DFT results

| Compound | Symmetry | Case | Functional | Remark | E_f [eV] |
|---|---|---|---|---|---|
| W2MoSi6 | C222 | neutral W vacancy, 36-atom cell, from the pure elements | RPBE | doubtful: it includes the strain energy of another functional's geometry | 1.92 |
| chalcopyrite-type ZnGeP2 | - | neutral Cu interstitial, 32-atom cell, from the pure elements | DFT-PBEsol | - | 1.71 |
| NbSi2 | P3212 | neutral Si vacancy, 27-atom cell, Nb-rich | DFT-r2SCAN | doubtful: it includes the strain energy of another functional's geometry | 1.75 |
| hexagonal TiB2 | - | neutral B vacancy, 24-atom cell, Ti-rich | DFT-r2SCAN | - | 1.99 |
| TaMoSe4 | Cm | neutral Mo vacancy, 36-atom cell, from the pure elements | r2SCAN+rVV10 | - | 4.25 |
| In2GaAlO6 | Cm | neutral O vacancy (site 1 of 6), 30-atom cell, from the pure elements | PBE+D4 | doubtful: it includes the strain energy of another functional's geometry | 4.32 |
| MgCdSSe | Pmm2 | neutral S-on-Se antisite defect, 32-atom cell, from the pure elements | PET-OMAD-S (machine-learned potential) | - | -0.29 |
| Ga2PAs | P3m1 | neutral As self-interstitial, 36-atom cell, from the pure elements | DFT-PBE | doubtful: it includes the strain energy of another functional's geometry | 4.13 |
| Mg2Cd2ZnTe5 | Cm | neutral Cd vacancy (site 1 of 2), 30-atom cell, from the pure elements | PET-OMat-S (machine-learned potential) | - | 2.62 |
| SiS2-type BeBr2 | - | neutral Be vacancy, 30-atom cell, Br-rich | DFT-r2SCAN | doubtful: it includes the strain energy of another functional's geometry | 1.03 |
| TaRuN | P4/nmm | neutral N vacancy, 24-atom cell, from the pure elements | PET-MAD-S 1.6 (machine-learned potential) | - | 2.02 |
| TiMo3Al2C2 | P3m1 | neutral Al-on-Mo antisite defect (site 2 of 3), 32-atom cell, from the pure elements | DFT-PBEsol | - | 1.02 |